First-principles data

Calculations on ordered Hf0.75Ti0.25O2 (#38) with GGA-PBEsol yield a crystallographic density Dx of 9.336 g/cm³, a mean nearest-neighbour (NN) spacing of 1.998 Å, a unit-cell edge length a of 3.512 Å, a lattice parameter b of 7.018 Å, a lattice parameter c of 10.27 Å and a mean bond length between the Ti site and its 4 nearest neighbours of 1.958 Å.
With GGA-PBE, we obtain for WNb2CN2 (#71) a crystallographic density Dx of 10.56 g/cm³, a mean nearest-neighbour (NN) spacing of 2.172 Å, a unit-cell edge length a of 3.088 Å, a lattice parameter b of 4.386 Å, a lattice parameter c of 9.510 Å and a mean bond length between the W site and its 6 nearest neighbours of 2.201 Å.
With GGA-PBEsol, we obtain for HfCo2 (#227) a crystallographic density Dx of 12.75 g/cm³, a mean nearest-neighbour (NN) spacing of 2.527 Å, a unit-cell edge length a of 6.759 Å and a mean bond length between the Hf site and its 16 nearest neighbours of 2.833 Å. Experiment gives it a = 6.908 Å (MgCu2 type).
With GGA-PBEsol, we obtain for ordered Sn0.375Si0.625 (#156) a crystallographic density Dx of 4.117 g/cm³, a mean nearest-neighbour (NN) spacing of 2.449 Å, a unit-cell edge length a of 4.119 Å, a lattice parameter c of 13.63 Å and a mean bond length between the Sn site and its 4 nearest neighbours of 2.602 Å.
Calculations on Ba3Ti2SnO9 (#38) with GGA-PBE yield a crystallographic density Dx of 6.218 g/cm³, a mean nearest-neighbour (NN) spacing of 2.152 Å, a unit-cell edge length a of 4.088 Å, a lattice parameter b of 17.36 Å, a lattice parameter c of 5.798 Å and a mean distance between the Ba site and its first-shell neighbors of 2.867 Å.
With PBE+D3(BJ), we obtain for ordered NbS0.5SeTe0.5 (#156) a crystallographic density Dx of 6.435 g/cm³, a mean nearest-neighbour (NN) spacing of 2.582 Å, a unit-cell edge length a of 3.445 Å, a lattice parameter c of 12.64 Å and a mean bond length between the Nb site and its 6 nearest neighbours of 2.613 Å.
With rev-vdW-DF2, we obtain for ReMo3Te8 (#44) a crystallographic density Dx of 8.159 g/cm³, a mean nearest-neighbour (NN) spacing of 2.715 Å, a unit-cell edge length a of 3.483 Å, a lattice parameter b of 28.40 Å, a lattice parameter c of 6.150 Å and a mean bond length between the Re site and its 6 nearest neighbours of 2.719 Å.
Calculations on ScGa4AlN6 (#8) with GGA-PBE yield a crystallographic density Dx of 5.010 g/cm³, a mean nearest-neighbour (NN) spacing of 1.948 Å, a unit-cell edge length a of 5.642 Å, a lattice parameter b of 9.768 Å, a lattice parameter c of 5.231 Å and a cell angle beta (conventional cell) of 90.11 °.
Calculations on Fe4CSi3 (#146) with DFT-LDA yield a crystallographic density Dx of 6.699 g/cm³, a mean nearest-neighbour (NN) spacing of 2.058 Å, a unit-cell edge length a of 6.239 Å, a lattice parameter c of 7.052 Å and a mean bond length between the C site and its 13 nearest neighbours of 2.472 Å.
Calculations on CsRbPtI6 (#216) with GGA-PBEsol yield a crystallographic density Dx of 5.535 g/cm³, a mean nearest-neighbour (NN) spacing of 2.961 Å, a unit-cell edge length a of 11.21 Å and a mean bond length between the Pt site and its 6 nearest neighbours of 2.673 Å.
With GGA-PBEsol, we obtain for Sn3SSeTe (#107) a crystallographic density Dx of 6.036 g/cm³, a mean nearest-neighbour (NN) spacing of 2.837 Å, a unit-cell edge length a of 4.252 Å, a lattice parameter c of 18.10 Å and a mean distance between the Sn site and its first-shell neighbors of 2.986 Å.
Calculations on AlTaO4 (C2/c) (at 3 GPa) with GGA-PBEsol yield a crystallographic density Dx of 8.101 g/cm³, a mean nearest-neighbour (NN) spacing of 1.847 Å and a shortest interatomic distance involving Al of 1.810 Å. Experimentally, AlTaO4 (alumotantite, Pbcn) at ambient pressure has a density of 7.47 g/cm³.
With GGA-PBEsol, we obtain for Ti2WPdSi4 (Pm) a crystallographic density Dx of 7.194 g/cm³, a mean nearest-neighbour (NN) spacing of 2.430 Å, a unit-cell edge length a of 4.828 Å, a lattice parameter b of 3.617 Å, a lattice parameter c of 6.586 Å and a cell angle beta (conventional cell) of 90.94 °.
Calculations on ZrCoSi2 (#123) with GGA-PBE yield a crystallographic density Dx of 5.963 g/cm³, a mean nearest-neighbour (NN) spacing of 2.718 Å, a unit-cell edge length a of 3.889 Å, a lattice parameter c of 3.799 Å and a mean bond length between the Co site and its 12 nearest neighbours of 2.729 Å.
With r2SCAN meta-GGA, we obtain for TaO2 (Pa-3) a crystallographic density Dx of 11.02 g/cm³, a mean nearest-neighbour (NN) spacing of 2.062 Å, a unit-cell edge length a of 5.044 Å and a mean bond length between the Ta site and its 6 nearest neighbours of 2.062 Å. As measured, TaO2 (tetragonal, P42/mnm) has a density of 10 g/cm³ (298 K).
With GGA-PBE, we obtain for RbO4Cl (#216) a crystallographic density Dx of 2.585 g/cm³, a mean nearest-neighbour (NN) spacing of 1.769 Å, a unit-cell edge length a of 7.803 Å and a mean bond length between the Rb site and its 12 nearest neighbours of 3.281 Å. Experimentally, it has a = 7.7 Å (cubic KClO4 type, form stable above 279 C). Experimentally, RbO4Cl (Pnma) has a density of 3.04 g/cm³ (298 K).
With GGA-PBEsol, we obtain for Sr2HfTiO6 (P4/mmm) a crystallographic density Dx of 6.437 g/cm³, a mean nearest-neighbour (NN) spacing of 2.130 Å, a unit-cell edge length a of 4.015 Å, a lattice parameter c of 7.962 Å and a mean bond length between the Hf site and its 6 nearest neighbours of 2.028 Å.
With r2SCAN meta-GGA, we obtain for Pb3CdTe4 (#74) a crystallographic density Dx of 7.753 g/cm³, a mean nearest-neighbour (NN) spacing of 3.098 Å, a unit-cell edge length a of 6.468 Å, a lattice parameter b of 6.477 Å and a lattice parameter c of 25.45 Å.
Calculations on B2 NdCd (biaxial ε∥ = +2%, (110) plane) with GGA-PBEsol yield a crystallographic density Dx of 7.516 g/cm³, a mean nearest-neighbour (NN) spacing of 3.294 Å, a minimum first-shell distance around Cd of 3.294 Å, a distance from cadmium to the furthest atom in its first coordination sphere of 3.361 Å and an out-of-plane strain ε⊥ for the (110) orientation of -1.078 %.
With rev-vdW-DF2, we obtain for YAlB2N4 (#156) a crystallographic density Dx of 4.272 g/cm³, a mean nearest-neighbour (NN) spacing of 1.751 Å, a unit-cell edge length a of 2.904 Å, a lattice parameter c of 10.30 Å and a mean bond length between the Y site and its 3 nearest neighbours of 2.103 Å.
With DFT-LDA, we obtain for tantala (Ta2O5) (#139) a crystallographic density Dx of 5.629 g/cm³, a mean nearest-neighbour (NN) spacing of 1.900 Å, a unit-cell edge length a of 5.221 Å, a lattice parameter c of 9.562 Å and a shortest interatomic distance involving Ta of 1.878 Å. Experiment gives Ta2O5 (orthorhombic) a density of 8 g/cm³.
Calculations on rock salt indium(III) phosphide (#225) with GGA-PBEsol yield a crystallographic density Dx of 5.951 g/cm³, a mean nearest-neighbour (NN) spacing of 2.730 Å, a unit-cell edge length a of 5.459 Å and a mean bond length between the P site and its 6 nearest neighbours of 2.730 Å. Experiment gives InP (F-43m) a density of 4.8 g/cm³ (given as specific gravity).
With GGA-PBE, we obtain for Nb4Ni3P8 (#115) a crystallographic density Dx of 6.253 g/cm³, a mean nearest-neighbour (NN) spacing of 2.397 Å, a unit-cell edge length a of 3.498 Å, a lattice parameter c of 17.26 Å and a mean distance between the Nb site and its first-shell neighbors of 2.728 Å.
With GGA-PBEsol, we obtain for ordered In0.5Al0.5As (#38) a crystallographic density Dx of 5.914 g/cm³, a mean nearest-neighbour (NN) spacing of 2.720 Å, a unit-cell edge length a of 5.439 Å, a lattice parameter b of 5.487 Å, a lattice parameter c of 5.487 Å and a mean distance between the As site and its first-shell neighbors of 2.901 Å.